- Ta₄MoSe₁₀ [R3m]: r2SCAN+rVV10 electronic density of states near the Fermi level (within about 0.4 eV) 0.513 states/eV per atom